Compound  Space group  Case  Functional  Remark  Static dielectric constant  lab value
wurtzite aluminum antimonide  #186  biaxially strained by -2.25% in the (10-10) plane  PBEsol  doubtful  12.8  unstrained AlSb (F-43m): static permittivity = 11 (300 K)